hydroxylated m-HfO2(-111) termination (per nm²: 2.3 terminal OH, 2.3 μ-OH, 2.3 H2O), Xe atom (no bond to the surface) of reacted XeF2 (split into Xe (with no bond to the surface) and 2 × F (on Hf)), surface concentration Γ = 0.76 nm⁻²
functional: HSE06 ΔSCF on r2SCAN+rVV10 geometries
remark: not checked against measurements; other products may be lower
Xe 3d5/2 binding energy shift relative to Xe bonded to 2 F in gas-phase XeF2: -4.26 eV